Simulation summary

According to PBEsol, a (100) thin film of In4N5Sc (roughly 7 Å in thickness, corresponding to a {310} face of the cubic parent) has a unit-cell parameter a of 4.642 Å, a unit cell dimension b of 7.288 Å, a mean distance to the closest neighbouring atom of 2.166 Å and a separation of the outermost nuclei along the surface normal of 7.558 Å.
At the PBEsol level, cobalt substituting for nickel (CoNi) in Ir2Ni in I4/mmm, No. 139 (1/9 substitution) shows a unit-cell parameter a of 2.678 Å, a c lattice constant of 10.80 Å, an average distance from the dopant site to its 12 nearest neighbors of 2.608 Å and a lattice volume change on a per-atom basis of 0.039 %.